TiTaSi4 in F222; RPBE (remark: doubtful: it includes the strain energy of another functional's geometry); formation energy: -0.5 eV/atom
trigonal Al3CuAg in P3m1; MACE-MPA-0 (machine-learned potential); formation energy: -0.1 eV/atom
α-Bi2Pd in C2/m, (110) surface, 8.2 Å film; GGA-PBE; surface energy σ: 0.6 J/m²
Ni4AuCuSn2 in R-3m, neutral Ni-on-Sn antisite, 32-atom cell, from the pure elements; PET-OMat-S (machine-learned potential); defect formation enthalpy ΔHf: 1.1 eV
InSn3 in Fm-3m; GGA-PBEsol (remark: doubtful: the k-mesh, or the interpolation on it, may be too coarse); mean atomic volume: 26 Å³/atom
BaPbZr2O6 in Pmm2, Bi substituting for Pb, 1 in 4; GGA-PBEsol; net spin magnetization integrated over the cell: 0.997 μB; maximum local spin moment: 0.273 μB
Ti2WMoSe4Te3S in Pm; PBE+D3(BJ); average distance between W and its 6 nearest neighbours: 2.634 Å; average distance between Ti and its 6 nearest neighbours: 2.623 Å
hexagonal CuCo in P63/mmc, (10-10) facet, 4.3 Å film; GGA-PBE; average nearest-neighbor distance: 2.383 Å; distance between the top and bottom atomic planes of the slab: 2.270 Å; shortest interatomic distance: 2.303 Å
hexagonal ordered Cd0.5Zn0.5 in P-6m2, (11-20) facet, 5.8 Å film; PET-OMat-S (machine-learned potential); surface energy σ: 0.4 J/m²
monoclinic ordered Zr0.5Ti0.5O2 in Pc; DFT-LDA (remark: doubtful: it includes the strain energy of another functional's geometry); formation energy: -3.6 eV/atom; vs experiment: ZrTiO4 (Pbcn): formation enthalpy -2024.1 kJ/mol (298 K)
monoclinic ZnHg2CdS4 in Cm; HSE06@PBE; calculated minimum direct band gap: 1.216 eV
InGa2As2Sb in P3m1, Te substituting for As (next to 1 Ga and 3 In), 25% Te; BLYP; average DOS within approximately ±0.4 eV of the Fermi level: 0.242 states/eV per atom
orthorhombic ordered GaAs0.8Sb0.2 in Imm2, (100) facet, 8.2 Å film; PBE+D3; electron affinity: 3.9 eV
monoclinic Ga4In2As3N3 in Cm; r2SCAN meta-GGA; average DOS within approximately ±0.4 eV of the Fermi level: 0.052 states/eV per atom
orthorhombic GeSc2Se2Te2 in Imm2, (100) facet, 8.3 Å film; r2SCAN meta-GGA; ionisation energy: 4.5 eV
A-type La2O3; r2SCAN meta-GGA; lattice constant a: 3.931 Å; unit-cell parameter c: 6.120 Å; vs experiment: a = 3.938 Å